DFT results

| Crystal | Symmetry | Functional | Softest optical mode frequency at q = 0 (negative if unstable) [cm⁻¹] |
|---|---|---|---|
| Li3 Zn1 | Fm-3m | vdW-DF2 | 143.0 |
| Co2NiSi6 | I4/mmm | GFN1-xTB (tight binding) | 47.59 |